With DFT-r2SCAN, we obtain for YGaO3 (space group P63/mmc) a bulk modulus B of 180 GPa.